Relaxed structures from a DFT study of interstitial Na at the Lomer edge dislocation in Ge (Fd-3m)

They can include metastable forms and reference structures, such as a clean host or a free molecule. Learned potentials proposed many of the starting structures, and made any amorphous part.

The defect in the dipole's cell (Ge560Na, net moment 0.3 μB), relaxed in r2SCAN:
561
Lattice="19.962 -20.1924 -2.0262 19.9653 20.1924 1.9898 0 0 16.0607" pbc="T T T"
Ge 30.607 -4.816 -0.058
Ge 20.054 -18.035 -0.019
Ge 22.158 -16.59 -0.021
Ge 18.182 -16.542 -0.017
Ge 20.493 -12.27 -0.018
Ge 24.504 -12.275 -0.024
Ge 16.588 -12.208 -0.014
Ge 12.658 -12.083 -0.012
Ge 26.572 -10.854 -0.027
Ge 10.643 -10.761 -0.01
Ge 14.663 -10.762 -0.014
Ge 18.562 -10.792 -0.016
Ge 22.503 -10.823 -0.022
Ge 8.648 -6.772 -0.008
Ge 12.645 -6.77 -0.012
Ge 16.522 -6.607 -0.014
Ge 20.397 -6.495 -0.019
Ge 24.424 -6.464 -0.026
Ge 28.549 -6.33 -0.031
Ge 32.666 -6.328 -0.035
Ge 10.646 -5.474 -0.01
Ge 6.784 -5.264 -0.008
Ge 14.51 -5.263 -0.013
Ge 18.36 -5.058 -0.017
Ge 22.338 -5.038 -0.022
Ge 26.395 -4.97 -0.035
Ge 34.821 -4.968 -0.044
Ge 9.402 -1.31 -0.01
Ge 11.895 -1.31 -0.011
Ge 5.639 -0.822 -0.005
Ge 15.657 -0.821 -0.016
Ge 1.61 -0.746 -0.003
Ge 19.683 -0.748 -0.019
Ge 23.71 -0.696 -0.024
Ge 37.503 -0.692 -0.04
Ge 27.798 -0.551 -0.033
Ge 33.409 -0.548 -0.039
Ge 19.691 -19.441 1.99
Ge 22.338 -15.157 1.987
Ge 18.361 -15.128 1.992
Ge 20.399 -13.696 1.989
Ge 24.429 -13.74 1.984
Ge 16.522 -13.579 1.994
Ge 10.645 -9.425 1.998
Ge 14.664 -9.422 1.994
Ge 18.562 -9.398 1.992
Ge 22.502 -9.372 1.987
Ge 26.57 -9.354 1.982
Ge 30.608 -9.344 1.979
Ge 8.631 -8.102 1.999
Ge 12.658 -8.101 1.996
Ge 16.589 -7.978 1.993
Ge 20.493 -7.921 1.989
Ge 24.505 -7.925 1.985
Ge 28.582 -7.839 1.981
Ge 10.648 -4.173 1.997
Ge 6.874 -3.903 1.999
Ge 14.424 -3.902 1.995
Ge 18.173 -3.641 1.99
Ge 22.142 -3.609 1.987
Ge 26.201 -3.533 1.984
Ge 35.012 -3.528 1.975
Ge 30.606 -3.348 1.978
Ge 8.876 -2.597 1.998
Ge 12.42 -2.599 1.997
Ge 5.196 -2.218 2.002
Ge 16.102 -2.217 1.993
Ge 20.047 -2.152 1.989
Ge 24.044 -2.107 1.988
Ge 37.174 -2.106 1.971
Ge 28.149 -2.008 1.982
Ge 33.061 -2.008 1.976
Na 30.602 -0.376 1.981
Ge 8.279 1.97 2.001
Ge 13.018 1.97 1.994
Ge 4.11 2.112 2.006
Ge 17.181 2.113 1.989
Ge 21.193 2.157 1.987
Ge 25.133 2.229 1.984
Ge 36.075 2.23 1.974
Ge 28.824 2.622 1.98
Ge 32.385 2.62 1.979
Ge 10.648 3.239 1.998
Ge 6.307 3.495 2.001
Ge 14.986 3.498 1.993
Ge 19.092 3.608 1.99
Ge 23.062 3.653 1.986
Ge 26.811 3.914 1.982
Ge 34.397 3.914 1.977
Ge 30.605 4.186 1.979
Ge 8.623 7.822 1.999
Ge 12.67 7.823 1.995
Ge 16.749 7.921 1.992
Ge 20.758 7.926 1.987
Ge 24.662 7.985 1.984
Ge 28.594 8.108 1.981
Ge 10.646 9.33 1.996
Ge 14.681 9.342 1.994
Ge 18.748 9.374 1.989
Ge 22.689 9.403 1.985
Ge 26.588 9.429 1.983
Ge 24.737 13.585 1.983
Ge 16.833 13.733 1.99
Ge 20.862 13.7 1.988
Ge 22.899 15.135 1.986
Ge 18.92 15.158 1.988
Ge 20.054 -18.035 3.998
Ge 22.157 -16.59 3.994
Ge 18.179 -16.544 3.999
Ge 20.493 -12.27 3.998
Ge 24.504 -12.275 3.992
Ge 16.588 -12.208 4.002
Ge 12.658 -12.083 4.004
Ge 26.572 -10.854 3.99
Ge 10.643 -10.761 4.005
Ge 14.663 -10.762 4.002
Ge 18.562 -10.792 4
Ge 22.503 -10.823 3.995
Ge 8.648 -6.771 4.007
Ge 12.645 -6.77 4.003
Ge 16.522 -6.606 4.001
Ge 20.397 -6.495 3.997
Ge 24.424 -6.464 3.995
Ge 28.55 -6.33 3.992
Ge 32.665 -6.328 3.989
Ge 10.646 -5.474 4.005
Ge 6.784 -5.264 4.007
Ge 14.51 -5.263 4.003
Ge 18.36 -5.057 3.999
Ge 22.338 -5.038 3.996
Ge 26.395 -4.97 4.002
Ge 34.821 -4.968 3.993
Ge 30.607 -4.815 4.014
Ge 9.402 -1.31 4.005
Ge 11.895 -1.31 4.005
Ge 5.64 -0.822 4.011
Ge 15.657 -0.821 4
Ge 1.61 -0.746 4.014
Ge 19.682 -0.748 3.998
Ge 23.71 -0.696 3.999
Ge 37.503 -0.692 3.983
Ge 27.799 -0.551 3.997
Ge 33.41 -0.548 3.991
Ge 7.868 0.555 4.008
Ge 13.428 0.557 4.002
Ge 3.765 0.696 4.013
Ge 17.53 0.699 3.997
Ge 21.56 0.754 3.996
Ge 25.574 0.837 3.992
Ge 35.637 0.836 3.981
Ge 29.328 1.354 4.025
Ge 31.878 1.354 4.023
Ge 10.648 4.774 4.005
Ge 6.44 4.956 4.01
Ge 14.853 4.958 4.001
Ge 18.911 5.038 3.997
Ge 22.885 5.066 3.995
Ge 26.739 5.274 3.991
Ge 34.473 5.274 3.986
Ge 30.607 5.486 3.988
Ge 8.597 6.306 4.007
Ge 12.696 6.308 4.003
Ge 16.822 6.457 4
Ge 20.849 6.501 3.996
Ge 24.724 6.614 3.992
Ge 28.605 6.778 3.99
Ge 32.608 6.78 3.986
Ge 14.685 10.842 4.002
Ge 18.752 10.824 3.998
Ge 22.693 10.797 3.993
Ge 26.591 10.769 3.99
Ge 24.666 12.215 3.991
Ge 16.75 12.271 4
Ge 20.762 12.274 3.995
Ge 12.671 12.355 4.003
Ge 19.117 16.588 3.998
Ge 23.089 16.552 3.994
Ge 21.214 18.04 3.995
Ge 19.687 -19.443 6.005
Ge 22.338 -15.157 6.003
Ge 18.36 -15.129 6.008
Ge 20.399 -13.696 6.005
Ge 24.429 -13.74 6
Ge 16.522 -13.579 6.01
Ge 10.645 -9.424 6.013
Ge 14.664 -9.421 6.009
Ge 18.562 -9.397 6.007
Ge 22.502 -9.372 6.003
Ge 26.57 -9.353 5.999
Ge 30.608 -9.341 5.995
Ge 8.63 -8.102 6.014
Ge 12.658 -8.1 6.011
Ge 16.59 -7.977 6.008
Ge 20.493 -7.921 6.005
Ge 24.504 -7.926 6.003
Ge 28.581 -7.837 6.002
Ge 10.648 -4.172 6.013
Ge 6.872 -3.902 6.014
Ge 14.425 -3.901 6.01
Ge 18.177 -3.641 6.006
Ge 22.154 -3.605 6.002
Ge 26.26 -3.497 6
Ge 34.955 -3.494 5.992
Ge 30.606 -3.244 5.995
Ge 8.875 -2.598 6.013
Ge 12.42 -2.599 6.012
Ge 5.193 -2.218 6.018
Ge 16.104 -2.217 6.008
Ge 20.053 -2.153 6.005
Ge 24.065 -2.111 6.005
Ge 37.152 -2.11 5.988
Ge 28.232 -1.972 5.998
Ge 32.98 -1.972 5.992
Ge 8.279 1.97 6.016
Ge 13.018 1.97 6.01
Ge 4.11 2.112 6.021
Ge 17.181 2.113 6.005
Ge 21.193 2.158 6.004
Ge 25.134 2.224 6.004
Ge 36.073 2.225 5.995
Ge 28.825 2.629 6.037
Ge 32.385 2.626 6.035
Ge 10.648 3.239 6.013
Ge 6.307 3.495 6.017
Ge 14.986 3.498 6.009
Ge 19.092 3.607 6.005
Ge 23.065 3.65 6.003
Ge 26.809 3.912 5.999
Ge 34.398 3.913 5.995
Ge 30.606 4.191 6
Ge 8.623 7.822 6.015
Ge 12.67 7.823 6.012
Ge 16.749 7.921 6.008
Ge 20.758 7.926 6.003
Ge 24.662 7.985 6
Ge 28.594 8.109 5.998
Ge 10.646 9.33 6.014
Ge 14.681 9.342 6.011
Ge 18.748 9.374 6.006
Ge 22.689 9.403 6
Ge 26.588 9.429 5.998
Ge 24.737 13.586 5.998
Ge 16.832 13.734 6.01
Ge 20.861 13.701 6.004
Ge 22.899 15.136 6.001
Ge 18.92 15.158 6.006
Ge 20.052 -18.036 8.012
Ge 22.156 -16.591 8.009
Ge 18.176 -16.548 8.013
Ge 20.493 -12.27 8.013
Ge 24.504 -12.275 8.008
Ge 16.589 -12.207 8.016
Ge 12.659 -12.08 8.018
Ge 26.572 -10.854 8.006
Ge 10.643 -10.761 8.02
Ge 14.665 -10.76 8.017
Ge 18.563 -10.791 8.015
Ge 22.503 -10.823 8.01
Ge 8.648 -6.771 8.022
Ge 12.645 -6.769 8.018
Ge 16.523 -6.606 8.016
Ge 20.399 -6.493 8.012
Ge 24.43 -6.457 8.007
Ge 28.556 -6.313 8.004
Ge 32.659 -6.312 8
Ge 10.645 -5.474 8.02
Ge 6.783 -5.263 8.022
Ge 14.51 -5.263 8.018
Ge 18.361 -5.057 8.014
Ge 22.34 -5.036 8.011
Ge 26.401 -4.96 8.007
Ge 34.815 -4.958 7.998
Ge 30.607 -4.78 8.004
Ge 9.402 -1.31 8.021
Ge 11.895 -1.31 8.02
Ge 5.639 -0.822 8.026
Ge 15.658 -0.821 8.015
Ge 1.608 -0.746 8.029
Ge 19.685 -0.749 8.012
Ge 23.715 -0.697 8.011
Ge 37.498 -0.693 7.995
Ge 27.815 -0.558 8.006
Ge 33.395 -0.556 8
Ge 7.868 0.555 8.024
Ge 13.429 0.556 8.017
Ge 3.763 0.695 8.028
Ge 17.531 0.698 8.012
Ge 21.563 0.752 8.01
Ge 25.588 0.825 8.008
Ge 35.623 0.825 7.998
Ge 29.358 1.302 8.014
Ge 31.851 1.302 8.013
Ge 10.647 4.774 8.021
Ge 6.439 4.956 8.025
Ge 14.853 4.958 8.016
Ge 18.911 5.039 8.013
Ge 22.886 5.065 8.01
Ge 26.737 5.273 8.009
Ge 34.474 5.273 8.004
Ge 30.607 5.488 8.01
Ge 8.597 6.306 8.023
Ge 12.696 6.308 8.019
Ge 16.822 6.457 8.016
Ge 20.849 6.5 8.011
Ge 24.724 6.614 8.008
Ge 28.604 6.778 8.006
Ge 32.609 6.779 8.002
Ge 14.685 10.842 8.02
Ge 18.753 10.824 8.014
Ge 22.693 10.798 8.008
Ge 26.591 10.77 8.005
Ge 24.666 12.216 8.006
Ge 16.75 12.271 8.018
Ge 20.762 12.274 8.011
Ge 12.673 12.357 8.024
Ge 19.104 16.592 8.014
Ge 23.085 16.553 8.01
Ge 21.208 18.039 8.011
Ge 19.687 -19.443 10.019
Ge 22.338 -15.158 10.017
Ge 18.36 -15.129 10.02
Ge 20.398 -13.697 10.018
Ge 24.428 -13.741 10.014
Ge 16.522 -13.579 10.022
Ge 10.645 -9.424 10.027
Ge 14.664 -9.421 10.025
Ge 18.562 -9.397 10.022
Ge 22.504 -9.37 10.017
Ge 26.573 -9.349 10.012
Ge 30.608 -9.338 10.009
Ge 8.63 -8.101 10.03
Ge 12.658 -8.1 10.026
Ge 16.59 -7.977 10.024
Ge 20.493 -7.92 10.02
Ge 24.507 -7.922 10.015
Ge 28.584 -7.83 10.011
Ge 10.648 -4.172 10.028
Ge 6.872 -3.902 10.03
Ge 14.425 -3.901 10.026
Ge 18.178 -3.64 10.021
Ge 22.156 -3.604 10.017
Ge 26.262 -3.498 10.014
Ge 34.952 -3.495 10.005
Ge 30.606 -3.24 10.009
Ge 8.875 -2.598 10.028
Ge 12.42 -2.599 10.027
Ge 5.193 -2.219 10.033
Ge 16.104 -2.217 10.023
Ge 20.054 -2.153 10.02
Ge 24.068 -2.112 10.018
Ge 37.149 -2.111 10.001
Ge 28.233 -1.973 10.012
Ge 32.979 -1.972 10.006
Ge 8.278 1.97 10.031
Ge 13.018 1.97 10.025
Ge 4.109 2.112 10.036
Ge 17.183 2.113 10.02
Ge 21.195 2.157 10.017
Ge 25.141 2.221 10.014
Ge 36.067 2.223 10.005
Ge 28.829 2.606 10.01
Ge 32.381 2.604 10.009
Ge 10.648 3.239 10.028
Ge 6.306 3.494 10.032
Ge 14.987 3.497 10.024
Ge 19.093 3.606 10.02
Ge 23.069 3.646 10.016
Ge 26.821 3.904 10.012
Ge 34.387 3.905 10.008
Ge 30.605 4.175 10.009
Ge 8.623 7.823 10.03
Ge 12.67 7.824 10.027
Ge 16.749 7.921 10.023
Ge 20.758 7.926 10.018
Ge 24.661 7.986 10.014
Ge 28.593 8.11 10.012
Ge 10.646 9.332 10.029
Ge 14.681 9.342 10.027
Ge 18.748 9.374 10.021
Ge 22.688 9.404 10.016
Ge 26.587 9.431 10.013
Ge 24.736 13.586 10.014
Ge 16.827 13.74 10.023
Ge 20.859 13.702 10.019
Ge 22.898 15.136 10.017
Ge 18.918 15.159 10.021
Ge 20.053 -18.035 12.026
Ge 22.157 -16.59 12.024
Ge 18.179 -16.545 12.027
Ge 20.492 -12.27 12.026
Ge 24.504 -12.275 12.021
Ge 16.588 -12.208 12.03
Ge 12.658 -12.082 12.032
Ge 26.572 -10.854 12.018
Ge 10.643 -10.761 12.035
Ge 14.663 -10.762 12.031
Ge 18.562 -10.792 12.029
Ge 22.503 -10.823 12.023
Ge 8.648 -6.771 12.037
Ge 12.645 -6.769 12.034
Ge 16.523 -6.606 12.032
Ge 20.399 -6.494 12.027
Ge 24.43 -6.457 12.022
Ge 28.556 -6.313 12.018
Ge 32.658 -6.311 12.015
Ge 10.645 -5.474 12.035
Ge 6.783 -5.263 12.037
Ge 14.51 -5.263 12.033
Ge 18.361 -5.057 12.029
Ge 22.34 -5.036 12.025
Ge 26.4 -4.96 12.02
Ge 34.815 -4.958 12.012
Ge 30.607 -4.779 12.014
Ge 9.402 -1.311 12.036
Ge 11.895 -1.31 12.035
Ge 5.639 -0.822 12.041
Ge 15.657 -0.821 12.03
Ge 1.608 -0.746 12.043
Ge 19.685 -0.749 12.027
Ge 23.715 -0.696 12.024
Ge 37.498 -0.693 12.008
Ge 27.815 -0.558 12.019
Ge 33.395 -0.556 12.013
Ge 7.868 0.555 12.039
Ge 13.429 0.556 12.032
Ge 3.763 0.695 12.043
Ge 17.531 0.698 12.027
Ge 21.563 0.752 12.025
Ge 25.588 0.825 12.021
Ge 35.623 0.825 12.011
Ge 29.358 1.302 12.006
Ge 31.85 1.302 12.005
Ge 10.647 4.773 12.035
Ge 6.439 4.956 12.04
Ge 14.853 4.958 12.031
Ge 18.912 5.038 12.027
Ge 22.886 5.065 12.022
Ge 26.738 5.272 12.016
Ge 34.474 5.273 12.011
Ge 30.607 5.488 12.009
Ge 8.597 6.305 12.037
Ge 12.696 6.308 12.034
Ge 16.822 6.455 12.03
Ge 20.85 6.499 12.025
Ge 24.724 6.614 12.02
Ge 28.604 6.778 12.018
Ge 32.609 6.779 12.014
Ge 14.682 10.847 12.033
Ge 18.751 10.827 12.028
Ge 22.692 10.798 12.023
Ge 26.591 10.77 12.021
Ge 24.665 12.216 12.021
Ge 16.748 12.275 12.03
Ge 20.761 12.275 12.025
Ge 12.669 12.364 12.034
Ge 19.102 16.593 12.028
Ge 23.084 16.553 12.025
Ge 21.207 18.039 12.026
Ge 19.691 -19.441 14.034
Ge 22.338 -15.157 14.032
Ge 18.361 -15.128 14.035
Ge 20.399 -13.696 14.033
Ge 24.429 -13.74 14.029
Ge 16.522 -13.579 14.039
Ge 10.645 -9.425 14.043
Ge 14.663 -9.422 14.039
Ge 18.561 -9.398 14.037
Ge 22.502 -9.372 14.031
Ge 26.57 -9.353 14.025
Ge 30.608 -9.341 14.023
Ge 8.631 -8.102 14.045
Ge 12.658 -8.101 14.041
Ge 16.589 -7.978 14.039
Ge 20.492 -7.921 14.034
Ge 24.504 -7.926 14.027
Ge 28.58 -7.837 14.02
Ge 10.648 -4.172 14.043
Ge 6.872 -3.902 14.045
Ge 14.425 -3.901 14.041
Ge 18.177 -3.641 14.036
Ge 22.154 -3.605 14.032
Ge 26.26 -3.498 14.027
Ge 34.955 -3.494 14.019
Ge 30.606 -3.244 14.023
Ge 8.875 -2.598 14.043
Ge 12.42 -2.599 14.042
Ge 5.193 -2.218 14.048
Ge 16.104 -2.217 14.038
Ge 20.053 -2.153 14.035
Ge 24.065 -2.111 14.031
Ge 37.151 -2.11 14.015
Ge 28.231 -1.973 14.027
Ge 32.979 -1.973 14.02
Ge 8.278 1.97 14.046
Ge 13.018 1.97 14.04
Ge 17.181 2.113 14.034
Ge 21.193 2.157 14.031
Ge 25.134 2.224 14.025
Ge 36.073 2.224 14.015
Ge 28.825 2.628 13.984
Ge 32.385 2.626 13.983
Ge 10.648 3.239 14.043
Ge 6.306 3.495 14.047
Ge 14.986 3.498 14.039
Ge 19.092 3.607 14.035
Ge 23.065 3.65 14.03
Ge 26.809 3.912 14.025
Ge 34.398 3.913 14.02
Ge 30.605 4.191 14.019
Ge 8.623 7.822 14.044
Ge 12.67 7.824 14.041
Ge 16.749 7.92 14.036
Ge 20.759 7.926 14.031
Ge 24.662 7.985 14.028
Ge 28.594 8.109 14.025
Ge 10.646 9.332 14.042
Ge 14.681 9.342 14.038
Ge 18.748 9.373 14.034
Ge 22.689 9.403 14.03
Ge 26.588 9.429 14.028
Ge 24.736 13.586 14.029
Ge 16.827 13.74 14.038
Ge 20.859 13.702 14.034
Ge 22.898 15.136 14.032
Ge 18.918 15.159 14.035
Ge 4.11 2.112 14.051
Ge 13.429 0.556 16.047
Ge 17.53 0.699 16.042
Ge 21.56 0.754 16.04
Ge 25.574 0.836 16.037
Ge 35.636 0.836 16.027
Ge 29.328 1.354 15.996
Ge 31.878 1.354 15.994
Ge 14.853 4.958 16.046
Ge 18.911 5.039 16.042
Ge 22.885 5.066 16.037
Ge 26.739 5.274 16.033
Ge 34.473 5.274 16.029
Ge 30.607 5.487 16.031
Ge 12.696 6.308 16.048
Ge 16.822 6.457 16.045
Ge 20.849 6.501 16.04
Ge 24.724 6.614 16.036
Ge 28.605 6.778 16.033
Ge 32.607 6.78 16.03
Ge 14.685 10.842 16.045
Ge 18.753 10.824 16.042
Ge 22.693 10.797 16.038
Ge 26.591 10.769 16.036
Ge 24.666 12.215 16.036
Ge 16.75 12.27 16.042
Ge 20.763 12.274 16.04
Ge 12.673 12.356 16.043
Ge 19.104 16.592 16.043
Ge 23.085 16.553 16.04
Ge 21.208 18.039 16.04
Ge 7.868 0.555 16.054
Ge 3.764 0.696 16.058
Ge 10.647 4.774 16.05
Ge 6.439 4.956 16.055
Ge 8.597 6.306 16.052
